Simulation summary

rhombohedral SrMg2Pd2Sn2 intermetallic (R-3m) was studied in DFT-r2SCAN, where its abs. cross section per particle volume (small sphere in water, 400–700 nm) equals 29 μm²/μm³ and its abs. cross section per particle volume (small sphere in water, 700–1350 nm) equals 5.7 μm²/μm³.

Within DFT-r2SCAN, SrLaSn6 (P4/mmm) is found to have an abs. cross section per particle volume (small sphere in water, 400–700 nm) of 13 μm²/μm³ and an abs. cross section per particle volume (small sphere in water, 700–1350 nm) of 2.2 μm²/μm³.

tetragonal lanthanum aluminum silicide (LaAlSi) (I4_1md) was studied in DFT-r2SCAN, where its abs. cross section per particle volume (small sphere in water, 400–700 nm) equals 15 μm²/μm³ and its abs. cross section per particle volume (small sphere in water, 700–1350 nm) equals 5.4 μm²/μm³.

La2Rh3CuGa4 (P-4m2) was studied in DFT-r2SCAN, where its abs. cross section per particle volume (small sphere in water, 400–700 nm) equals 20 μm²/μm³ and its abs. cross section per particle volume (small sphere in water, 700–1350 nm) equals 5.8 μm²/μm³.

orthorhombic Y2Mg3Al2 intermetallic (Cmmm) was studied in DFT-r2SCAN, where its abs. cross section per particle volume (small sphere in water, 400–700 nm) equals 18 μm²/μm³ and its abs. cross section per particle volume (small sphere in water, 700–1350 nm) equals 3.4 μm²/μm³.

monoclinic La2MgPt2Zn3 intermetallic (Cm) was studied in DFT-r2SCAN, where its abs. cross section per particle volume (small sphere in water, 400–700 nm) equals 16 μm²/μm³ and its abs. cross section per particle volume (small sphere in water, 700–1350 nm) equals 6.2 μm²/μm³.

Within DFT-r2SCAN, TiNi6Zn5 (P2/m) is found to have an abs. cross section per particle volume (small sphere in water, 400–700 nm) of 15 μm²/μm³ and an abs. cross section per particle volume (small sphere in water, 700–1350 nm) of 4.5 μm²/μm³.

Ca3PtGa3 (C2/m) was studied in DFT-r2SCAN, where its abs. cross section per particle volume (small sphere in water, 400–700 nm) equals 28 μm²/μm³ and its abs. cross section per particle volume (small sphere in water, 700–1350 nm) equals 6.3 μm²/μm³.

Sr2AgAu (Amm2) was studied in DFT-r2SCAN, where its abs. cross section per particle volume (small sphere in water, 400–700 nm) equals 38 μm²/μm³ and its abs. cross section per particle volume (small sphere in water, 700–1350 nm) equals 8.2 μm²/μm³.

tetragonal Zr4RuRh3 intermetallic (I4/mmm) was studied in DFT-r2SCAN, where its abs. cross section per particle volume (small sphere in water, 400–700 nm) equals 15 μm²/μm³ and its abs. cross section per particle volume (small sphere in water, 700–1350 nm) equals 6.5 μm²/μm³.

Ni31Si12 (P321) was studied in DFT-r2SCAN, where its abs. cross section per particle volume (small sphere in water, 400–700 nm) equals 21 μm²/μm³ and its abs. cross section per particle volume (small sphere in water, 700–1350 nm) equals 5.2 μm²/μm³.

Within DFT-r2SCAN, tetragonal tantalum nitride (Ta8N) (P4_2/mnm) is found to have an abs. cross section per particle volume (small sphere in water, 400–700 nm) of 14 μm²/μm³ and an abs. cross section per particle volume (small sphere in water, 700–1350 nm) of 5.5 μm²/μm³.

orthorhombic Pd5Sn2 intermetallic (Ibam) was studied in DFT-r2SCAN, where its abs. cross section per particle volume (small sphere in water, 400–700 nm) equals 22 μm²/μm³ and its abs. cross section per particle volume (small sphere in water, 700–1350 nm) equals 5.8 μm²/μm³.

Sr6RhIr (Amm2) was studied in r2SCAN+rVV10, where its abs. cross section per particle volume (small sphere in water, 400–700 nm) equals 29 μm²/μm³ and its abs. cross section per particle volume (small sphere in water, 700–1350 nm) equals 8.1 μm²/μm³.

Within DFT-r2SCAN, orthorhombic YMg4Zn intermetallic (Pmma) is found to have an abs. cross section per particle volume (small sphere in water, 400–700 nm) of 14 μm²/μm³ and an abs. cross section per particle volume (small sphere in water, 700–1350 nm) of 3.2 μm²/μm³.

Within DFT-r2SCAN, orthorhombic platinum gallium arsenide (Pt3Ga2As) (Cmcm) is found to have an abs. cross section per particle volume (small sphere in water, 400–700 nm) of 18 μm²/μm³ and an abs. cross section per particle volume (small sphere in water, 700–1350 nm) of 5.6 μm²/μm³.